formula; system; method; remark; result
bare NiO(100); "etch step *Ni + *OH + HCl(g) → *Ni-Cl + H2O(g) (HCl turning OH into H2O; once the site has reacted with 1 HCl), 1.38 nm² cell"; HSE06-D3(BJ)//r²SCAN+rVV10; "not checked against measurements; a barrierless path may exist; no Hubbard U"; "ΔE‡ relative to the adsorbed state 0.75 eV; TS energy relative to separated reactants 0.16 eV; ETS − E_products(ads) 0.10 eV"
SiC (4H polytype, (000-1) face, H-covered); "reaction Al(CH3)3(g) + H* → Al(CH3)2* + CH4(g) (exchange with a surface group; the two bonds swap partners) at a surface C atom, 0.98 nm² cell"; HSE06-D3(BJ)//r²SCAN+rVV10; not checked against measurements; "transition-state energy above the adsorbed reactants 1.36 eV; ETS relative to the separated reactants 0.77 eV; transition-state energy relative to the adsorbed products 1.81 eV; overall barrier for reaction and desorption, taken as the largest uphill energy difference from any earlier to any later state 1.36 eV"
(0001) surface of β-Si3N4 covered by 6.0 NH2 and 6.0 NH per nm²; reaction N-H* + ZnEt2 → N-ZnEt* + C2H6 (first ligand exchange), 1.50 nm² cell; ωB97M-V//r²SCAN+rVV10 with a CCSD(T) cluster correction; r2SCAN+rVV10 missed its lab check on barriers; "transition-state energy relative to the adsorbed state 1.40 eV; transition state energy with respect to the isolated reactants 0.59 eV; barrier for the back reaction of the adsorbed products 1.90 eV; energetic span of the reaction path, desorption included (largest rise from any state to a later one) 1.40 eV"
Si(111), with one H on each top Si atom; etch step (*Si)SiH2Cl + HF(g) → *SiH + SiH2ClF(g) (HF breaking the last Si-Si back bond), 1.15 nm² cell; HSE06-D3(BJ)//r²SCAN+rVV10; r2SCAN+rVV10 missed its lab check on barriers; "ΔE‡ relative to the adsorbed state 1.66 eV; TS energy relative to separated reactants 1.43 eV; ETS − E_products(ads) 2.47 eV"
non-crystalline HfO2 with 6.7 surface OH groups per square nanometer; "reaction C3H9OSi* + H2O → C3H10OSi + OH* at a full inhibitor layer of methoxytrimethylsilane (bound by SiMe3(OMe) + H* → SiC3H9* + CH4O; 2.5 per nm²), 1.19 nm² cell"; optB88-vdW//r²SCAN+rVV10; "r2SCAN+rVV10 missed its lab check on layers' densities and losses; one patch of a glass that a learned potential made"; "ΔE‡ (from the adsorbed state) 1.07 eV; TS energy relative to separated reactants 0.12 eV; reaction energy with the products still adsorbed, referenced to the separated reactants -0.14 eV; reaction energy to the fully separated products, referenced to the separated reactants 0.59 eV; energy required to desorb the gaseous product 0.74 eV"
α-cristobalite SiO2(101) with 4.9 single silanols per nm²; "reaction O-SiMe3* + H → O-SiMe2* + CH4 (ligand's removal by a hydrogen atom; following O-H* + SiMe3(NMe2) → O-SiMe3* + HNMe2; the grafted Si is bonded to one O of the surface), 1.63 nm² cell"; rev-vdW-DF2//r²SCAN+rVV10; "not checked against measurements; a lower path may exist"; "transition-state energy relative to the adsorbed state 0.69 eV; transition state energy with respect to the isolated reactants 0.67 eV; barrier for the back reaction of the adsorbed products 1.57 eV"
hydroxylated wurtzite ZnO(0001), with 5.6 bridging OH per nm²; reaction O-H* + Hf(NEtMe)4 → O-Hf(NEtMe)3* + HNEtMe (first ligand exchange), 1.08 nm² cell; HSE06-D3(BJ)//r²SCAN+rVV10; "r2SCAN+rVV10 missed its lab check on barriers; crowded by its periodic images; other bonds change too; the polar slab has an unscreened field"; "energy barrier measured from the start of the path 0.20 eV; transition state energy with respect to the isolated reactants -2.79 eV; barrier for the back reaction of the adsorbed products 0.64 eV"
native oxide of tungsten, modeled as amorphous WO3 with 4.1 OH per nm²; reaction O-H* + RuCp2 → O-Ru(C5H5)* + CpH (RuCp2 = bis(cyclopentadienyl)ruthenium), 1.46 nm² cell; r²SCAN+rVV10; "this method missed its lab check on barriers; an approximate top, which may be no true saddle; one patch of a glass that a learned potential made"; "ΔE‡ (from the adsorbed state) 1.15 eV; TS energy relative to separated reactants 0.15 eV"
otherwise clean Si(001)-2×1, with one P atom in the nearest like top site that isn't bonded to the site; "reaction SiH2* → SiH* + H* (decomposition of an adsorbed fragment; the group's H moves to a surface Si atom that is two bonds from its site) bridging the two atoms of one dimer (Si and Si), 2.36 nm² cell"; r²SCAN+rVV10; this method missed its lab check on barriers; "reaction barrier 0.81 eV; Ea,rev 0.89 eV"
otherwise clean (110)-oriented GaAs surface; "reaction AsH3(g) + CH3* → AsH2* + CH4(g) (exchange with a surface group; the molecule's H atom bonds to the surface group's C atom, and the rest of the molecule stays on the surface) at a surface Ga atom, a neighbouring As bears H, 1.35 nm² cell"; r²SCAN+rVV10; "not checked against measurements; the barrier may be largely the molecule's release from another site"; "transition-state energy relative to the adsorbed state 1.76 eV; transition state energy with respect to the isolated reactants 1.03 eV; barrier for the back reaction of the adsorbed products 1.83 eV"
chlorine-terminated Ge(110) surface; "reaction GeH4(g) + Cl* → GeH3* + HCl(g) (exchange with a surface group; the two bonds swap partners) at a surface Ge atom, 1.36 nm² cell"; r²SCAN+rVV10; "not checked against measurements; includes the strain of a crowded layer"; "transition-state energy relative to the adsorbed state 2.47 eV; transition state energy with respect to the isolated reactants 2.27 eV"
amorphous Si2N2O with 1.7 NH2, 3.4 OH and 3.4 NH per nm²; reaction O-H* + BCl3 → O-BCl2* + HCl, 1.18 nm² cell; optB88-vdW//r²SCAN+rVV10; "r2SCAN+rVV10 missed its lab check on barriers; a lower path may exist; a proton moves first, over the path's highest saddle; includes a surface proton's move; its edge-sharing tetrahedra may be unusually reactive; one patch of a glass that a learned potential made; the slab has a lower form"; ΔE‡ (from the adsorbed state) 0.23 eV
otherwise H-passivated Si(110) surface; "reaction BH3(g) → BH2* + H* (dissociative adsorption; BH2 goes to the Ge atom and H to the Si atom) at two bonded surface atoms (bare Si and bare Ge), 1.25 nm² cell"; rev-vdW-DF2//r²SCAN+rVV10; r2SCAN+rVV10 missed its lab check on barriers; "transition-state energy relative to the adsorbed state 0.09 eV; transition state energy with respect to the isolated reactants -1.29 eV; Ea,rev 0.32 eV"
pristine W(110); reaction Ru(EtCp)(dmpd) → Ru(dmpd)* + EtCp* (Ru(EtCp)(dmpd) = (2,4-dimethylpentadienyl)(ethylcyclopentadienyl)ruthenium), 1.13 nm² cell; r²SCAN+rVV10; "this method missed its lab check on barriers; a higher saddle may lie on the way; crowded by its periodic images; the adsorbed molecule has a nearly broken bond; the saddle may be that of another motion"; ΔE‡ (from the adsorbed state) 1.13 eV
Mo(110) with 8.0 F per nm² on its terrace; etch step *MoOF2 + *F → MoOF3(g) (the Mo is an adatom, and takes F from the terrace), 1.12 nm² cell; RPBE//r²SCAN+rVV10; "not checked against measurements; a structure isn't fully relaxed"; "energy barrier from the start of the reaction path 0.54 eV; ETS − E_products(ads) 0.17 eV"
HfF4(100) slab with one more HfF4 unit; ligand transfer F* + TiCl4 → Cl* + TiFCl3, which hands Cl to the added Hf atom (originally bonded to 6 F), 1.52 nm² cell; rev-vdW-DF2//r²SCAN+rVV10; "r2SCAN+rVV10 missed its lab check on barriers; a higher saddle may lie on the way"; "ΔE‡ relative to the adsorbed state 0.10 eV; TS energy relative to separated reactants -0.62 eV; ETS − E_products(ads) 0.08 eV; effective barrier including desorption, defined as the largest rise from any state to a later state 0.79 eV"
non-crystalline InGaZnO4 with 6.9 surface OH per nm²; "reaction O-H* + O-SiCl3* → (O)2SiCl2* + HCl (later ligand exchange; following O-H* + SiCl4 → O-SiCl3* + HCl; the grafted Si is bonded to one O of the surface), 1.16 nm² cell"; r²SCAN+rVV10; "this method missed its lab check on barriers; may be largely strain; one patch of a glass that a learned potential made"; "reaction barrier 0.50 eV; barrier for the back reaction of the adsorbed products 0.82 eV"
clean InP(001)-2×4 with mixed dimers; "reaction SiH4(g) → SiH3* + H* (dissociative adsorption; SiH3 goes to the P atom and H to the In atom) at the two atoms of one dimer (bare In and bare P), 2.77 nm² cell"; ωB97M-V//r²SCAN+rVV10; r2SCAN+rVV10 missed its lab check on barriers; "transition-state energy relative to the adsorbed state 0.95 eV; transition state energy with respect to the isolated reactants 0.72 eV; Ea,rev 1.48 eV; overall energy barrier (largest rise from any state to a later one) 0.95 eV"